DFT results

compound & space group & theory & remark & result \\
\hline
PrOBr(001) (P4/nmm) grown on CdTe(100) (F$\bar{4}$3m) & - & r2SCAN+rVV10 with HSE06 band edges & 4f levels left out & valence offset (film less substrate) -2.78 eV; conduction offset (film less substrate) 1.31 eV \\
P-4m2 InGaAs2(100) [zincblende (110)] on F-43m GaAs(110) & - & r2SCAN+rVV10 with HSE06 band edges & - & valence offset (film less substrate) 0.139 eV; conduction offset (film less substrate) -0.607 eV \\
Ti$_{7}$BeB$_{8}$C$_{2}$ & #164 & DFT-r2SCAN & - & net magnetic moment 0.00 μB per atom \\
NaCl(110) (Fm$\bar{3}$m) grown on KHoS$_{2}$(10$\bar{1}$4) (R$\bar{3}$m), fit 2 & - & r2SCAN+rVV10 with HSE06 band edges & 4f levels left out & valence offset (film less substrate) -2.44 eV; conduction offset (film less substrate) 1.06 eV \\
Al$_{31}$SiO$_{48}$ & #146 & DFT-r2SCAN & - & net magnetic moment 0.00 μB per atom \\
I41/amd Sn(101) on F-43m BeS(110) & - & r2SCAN+rVV10 with HSE06 band edges & this method failed a lab check: a barrier's change between two metals on one substrate & electron barrier 1.67 eV; hole barrier 2.41 eV \\
ZnTe/MgSe on Zn0.575Cd0.425Se(001) & - & HSE06+SOC & - & electron barrier from the first layer into the second -0.489 eV; hole barrier from the first layer into the second 2.00 eV; calculated first layer's gap 2.02 eV; calculated second layer's gap 3.53 eV \\
amorphous SiO$_{2}$–HfO$_{2}$ dielectric stack incorporating a layer of Ba–Ge–O with cation fractions of 75% Ba and 25% Ge & - & DFT-r2SCAN & a learned potential made the glass & threshold shift -1.15 V; added thickness 3.01 Å; energy per cation from its crystalline oxide -1.24 eV \\